DFT results

Task: estimate the r2SCAN+rVV10 shifted to the HSE06 gap result for La₂Cs₂TeS₃ in P3m1.
Answer: long-wavelength index of refraction 2.25, high-frequency dielectric constant 5.07, 589 nm refractive index 2.42, long-wavelength Δn 0.081, birefringence Δn at 589 nm 0.141 and direct-transition absorption onset at α = 1 × 10⁴ cm⁻¹ 2.65 eV